First-principles data

Formula, Space group, Functional, Heat of formation [eV/atom]
Y3GaC, Pm-3m, r²SCAN, -0.60